First-principles data

With r2SCAN with HSE06 band edges + a polaron self-interaction correction, we obtain for Al on Ge's site in α-quartz GeO2 (P3121) (remark: such peaks were too low in GaN; this method missed its lab check on levels) an emission maximum assuming radiative electron capture by a center of charge 0 of 2.10 eV. Calculations on an interstitial titanium atom in Al$_7$InN$_8$ (No. 8) (an ordered alloy) with r2SCAN with HSE06 band edges (remark: a lower state may be missing; an unsure finite-size correction; such peaks were too low in GaN) yield a vertical emission energy for radiative hole capture by the +2 state of 1.47 eV. Calculations on aluminum incorporated on the carbon sublattice in silicon carbodiimide nitride (No. 41) with r2SCAN with HSE06 band edges (remark: such peaks were too low in GaN; this method missed its lab check on levels) yield an emission maximum assuming radiative electron capture by a center of charge 0 of 2.60 eV. With r2SCAN with HSE06 band edges, we obtain for As on Cd's site in zinc-blende CdS (F-43m) (remark: a charge may not be stable; such peaks were too low in GaN) an emission maximum assuming radiative electron capture by a center of charge +2 of 1.33 eV.